Computed values

* diamond(100)-(2×1), with one H on each dimer atom, after replacing 11.9 H per nm² by Cl, reaction H(surface) + HCl(g) → Cl(surface) + H2(g), 1.01 nm² cell: rev-vdW-DF2//r2SCAN+rVV10 (remark: r2SCAN+rVV10 missed its lab check on metals) integral reaction energy at this coverage, averaged from zero coverage 1.40 eV, mean energy of reaction for raising the coverage from 7.9 per nm² to this value 2.88 eV
* amorphous In-Ga-Zn-O (In:Ga:Zn = 3:2:1), O atom (bonded to 1 In and 2 Ga; 2.69 Å from the defect) at interstitial H (charge -1; as a hydroxyl; nearest metals Ga at 2.4 Å, Ga at 2.5 Å, Zn at 2.5 Å, In at 2.7 Å and In at 2.7 Å): HSE06 on r2SCAN geometries (remark: such values missed their lab check; a learned potential made the glass; it may ionize in a larger cell; metals trap two of the electrons, and in HSE06 such forms are almost never as stable as charge +1) electric quadrupole coupling constant C_Q of the O-17 nucleus 6.21 MHz
* (0001) surface of β-Si3N4 terminated by F (6.0 nm⁻²) and NH (6.0 nm⁻²), etch step (*N)2(*NH)SiF + HF(g) + HF(g) → (*N)(*NH)SiF2 + *NH + HF(g) (HF breaking the Si-N back bond (to *N), with a second HF as the proton's relay), simulation box with 1.50 nm² in-plane area: HSE06-D3(BJ)//r2SCAN+rVV10 with a ωB97M-V cluster correction (remark: not checked against measurements) combined adsorption energy E_ads of both molecules in the pre-reaction complex (negative if favourable) -0.61 eV
* molybdenite (MoS2) [P63/mmc], substitutional F impurity at the S site (F_S), total magnetization (μB): 0 for q = +1, 1 for q = 0: HISS (remark: the carrier changes its orbital on the way; from an extrapolated curve; such barriers missed their lab check, and real ones can be far lower) height of the crossing point above the initial-state minimum in the configuration coordinate diagram, electron capture at q = +1 0.57 eV